Simulation summary

## AgAuGa2Se4 in I-4, #82, Mg substituting for Ag, 1/5 substitution
PBEsol results
substitution energy: -1.2 eV

## HgZn3S4 in Pm, #6
r2SCAN0 results
calculated widest DOS gap near the Fermi level E_F: 3.137 eV
calculated gap between the highest occupied and lowest unoccupied levels: 3.137 eV